Calculated properties

[r²SCAN with a full core hole] amorphous multicomponent oxide with In, Ga and Zn cations in a mole ratio of 10:1:1, O atom (of those within 4 Å) whose 1s level changes most at an O vacancy (charge 0) (remark: such values missed their lab check; a learned potential made the glass; some sites may ionize in a larger cell; some sites aren't minima in HSE06; some sites include a lasting rearrangement of the glass): E_onset(defect) − E_onset(defect-free) for the O K edge of the same atom, averaged over the 4 sites bound to 2 In and 1 Ga = -0.50 eV, shift of the O K-edge absorption onset relative to the same atom without the defect, mean over the 6 sites bonded to 3 In = -0.42 eV, shift of the O K-edge absorption onset relative to the same atom without the defect, mean over the 8 sites bonded to 4 In = -0.43 eV, 26-site average of the O K-edge NEXAFS centroid shift with respect to the same atom in the defect-free cell = -0.11 eV, shift of the intensity-weighted mean energy of the oxygen K-edge absorption from the same atom's defect-free value, minimum over 26 sites = -0.60 eV, first-moment (centroid) shift ΔE of the O K-edge absorption versus the same atom in the defect-free host, highest of 26 sites = 0.41 eV
[PBE0-D3(BJ)//ωB97X-D3(BJ)] gas-phase abstraction Rh(cod)Cp + Br → Rh(cyclo[CH2CH2CHCHCH2CHCHCH])Cp + HBr, cod: 1,5-cyclooctadiene (remark: the same calculation in ωB97M-V missed its lab check on transition metals' reaction enthalpies): ΔH_rxn at 298 K = 0.1 kJ/mol
[optB88-vdW//rev-vdW-DF2] WO2F adsorbed on Si-terminated tetragonal WSi2(112) precovered with 4.8 O per nm², 1.24 nm² cell (remark: the same calculation in rev-vdW-DF2 missed its lab check on clean surfaces; the surface itself rearranges): energy of adsorption (negative = exothermic) = -4.44 eV, adsorption energy relative to that on the clean surface (positive = destabilized) = 0.10 eV
[RPBE at r²SCAN's lattice] zinc-blende GaAs, complex of a gallium antisite on the arsenic site and an interstitial lithium atom (Ga_As–Liᵢ), charge -1, C3v symmetry, local vibrational mode: the 3rd highest of 3, mostly of atoms other than the defect's Li (remark: may lie within the host's longitudinal optical band): harmonic vibrational frequency (64-site supercell, single k-point) = 300 cm⁻¹
[r²SCAN+rVV10//rev-vdW-DF2] NH₃* → NH₂* + H* on Mo(321) precovered with 10.8 F/nm², 1.11 nm² cell (remark: not checked against measurements): reaction energy with each species adsorbed separately = -0.30 eV
[r²SCAN on HSE06 geometries] quartz-type GeO₂, complex of yttrium incorporated on the germanium sublattice and yttrium incorporated on the germanium sublattice (Y_Ge–Y_Ge), charge -1, spin 1/2, about C1 symmetry, nucleus: Y with 6 O at 2.10 to 2.91 Å, part of the defect, 6.58 Å from the atom with the most spin (remark: this charge is never the stable one; the isotropic part lacks core polarization): isotropic HFCC of ⁸⁹Y = 0.02 MHz, ⁸⁹Y uniaxial hyperfine constant (A∥ − a_iso)/2 = -0.01 MHz
[ωB97M-V//ωB97X-D3(BJ)] gas-phase ion-pair formation e⁻ + Cu(MeCp)2 → Cu(MeCp)⁺ + MeCp⁻ + e⁻ (remark: not checked against measurements): thermochemical onset at 0 K = 7.57 eV
[transition-state theory with Eckart tunneling on CCSD(T)//ωB97X-D3(BJ)] vapor-phase conversion of MoHCl₃ and SiH₄ into MoH₂Cl₂ and SiH₃Cl by exchange of ligands (remark: not checked against measurements; its basis overbinds saddles with such heavy atoms, so the barrier is probably too low): log10 k at 100 °C (high-pressure limit, k in cm³ molecule⁻¹ s⁻¹) = -25.9, log10 k at 200 °C (high-pressure limit, k in cm³ molecule⁻¹ s⁻¹) = -23.2, log10 k at 300 °C (high-pressure limit, k in cm³ molecule⁻¹ s⁻¹) = -21.4, log10 k at 400 °C (high-pressure limit, k in cm³ molecule⁻¹ s⁻¹) = -20.1
[r²SCAN on HSE06 geometries] 4H-SiC [P6₃mc], complex of beryllium incorporated on the silicon sublattice and an interstitial hydrogen atom (Be_Si–Hᵢ), 4H polytype, charge 0, spin 1/2, on the quasi-cubic site of Si, about C1 symmetry, nucleus: C with 4 Si at 1.89 to 1.92 Å, 3.03 Å from the atom with the most spin: integrated spin magnetization in the atom's Voronoi volume = 0.064 electrons
[BEEF-vdW on rev-vdW-DF2 geometries] bare Rh(111) surface, ordered monolayer of the phosphonic acid C4H11O3P (R-PO(OH)2 → RPO3* + H2, R = butyl), 3.22 molecules per nm², 1 per cell (remark: not checked against measurements): energy of reaction per attached molecule starting from the unfunctionalised substrate and the gas (negative if downhill) = -0.59 eV, φ (uncoated substrate) = 5.37 eV
[r²SCAN+rVV10] (001)-oriented polar orthorhombic Hf₀.₅Zr₀.₅O₂ (space group Pca2_1) between short-circuited titanium-terminated TiN(111) electrodes, 8 cation planes thick, ordered alloy, rock-salt TiN strained to fit the film, abrupt single-domain model, polarization counted from cubic fluorite, with Pt in place of the metal of the electrode's first plane at its top interface, polarized away from the top interface, planes counted from the interface that the polarization points away from (remark: not checked against measurements; an electrode reconstructed; the film became distorted at an interface): local density of states at the Fermi energy in cation plane 7 = 0.030 per eV per cation, local density of states at the Fermi energy in cation plane 8 = 0.30 per eV per cation
[HSE06 on r²SCAN geometries] amorphous multicomponent oxide with In, Ga and Zn cations in a mole ratio of 1:1:2, Zn atom (bonded to 4 O; 3.27 Å from the defect) at interstitial H (charge -1; as a hydroxyl; nearest metals Zn at 2.5 Å, Zn at 2.6 Å, Ga at 2.7 Å, In at 2.9 Å and Zn at 3.0 Å) (remark: such values missed their lab check; a learned potential made the glass; metals trap two of the electrons, and in HSE06 such forms are almost never as stable as charge +1; includes a lasting rearrangement of the glass): nuclear quadrupole coupling constant C_Q of ⁶⁷Zn = 22.6 MHz
[r²SCAN+rVV10] restructured clean m-ZrO₂(001) after adsorption of 0.9 HBr molecules per nm², 1.07 nm² cell (remark: from a provisional projection): mean ICOHP for H-O pairs where the added H binds to 1 O = -9.31 eV, mean ICOBI per H–O bond, added H with 1 O neighbors = 0.79
[LAK ΔSCF on r²SCAN geometries] amorphous InGaZnO₄ (a-InGaZnO₄), Zn atom (with a share of the trapped electrons; neighbours O at 1.94, 1.99 and 1.99 Å; nearest metal In at 2.58 Å; 2.2 Å from the defect) at an O vacancy with one H 2.7 Å away (charge -1; as H on metal; the missing O was bonded to 1 In and 3 Zn; the metals nearest to the vacant site are In at 1.4 Å, Zn at 2.2 Å, Zn at 2.4 Å, Zn at 3.0 Å and In at 3.2 Å) (remark: not checked against measurements; a learned potential made the glass; metals trap two of the electrons, and in HSE06 such forms are almost never as stable as charge +1; includes a lasting rearrangement of the glass; without the cell's charged background, about 0.2 eV higher per unit of positive charge): ΔBE(Zn 2p) relative to the Zn mean in the defect-free film = -0.65 eV
[DD-PBE0 on HSE06 geometries] tetragonal rutile SnO₂, complex of zinc incorporated on the tin sublattice and an interstitial hydrogen atom (Zn_Sn–Hᵢ), charge 0, spin 1/2, about C1 symmetry, nucleus: Sn with 6 O at 2.01 to 2.15 Å, 2.15 Å from the atom with the most spin (remark: the isotropic part lacks core polarization): Fermi contact term of the ¹¹⁹Sn hyperfine interaction = 142 MHz, ¹¹⁹Sn dipolar hyperfine coupling T (A∥ = a_iso + 2T) = 5.58 MHz
[r²SCAN on r²SCAN+rVV10 geometries] bare Ge(100), with buckled dimers (p(2×2)), I atom (in I2Si; bonded to Si, and to Ge of the surface; one of 2 alike) of reacted SiI4 (split into I2Si (on Ge) and 2 × I (on Ge)), coverage 0.78 per nm² (remark: other products may be lower): ground-state Bader charge of I = -0.33 e, final-state Bader charge of I, including the core-hole charge = 0.12 e, number of electrons gained by the adsorbate on core-hole formation from Bader analysis, which overestimates the charge transfer = 0.39